{"formula": "zinc blende gallium phosphide", "xc": "GW (G0W0@PBE)", "calculated E_gap [eV]": 2.15, "experimental value": "band gap 2.26 eV (approximate)"}
{"formula": "monoclinic CHfNNb", "sg": "C2", "xc": "SevenNet-l3i5 (machine-learned potential)", "polycrystalline transverse sound velocity [km/s]": 3.542, "θD^el [K]": 517.3}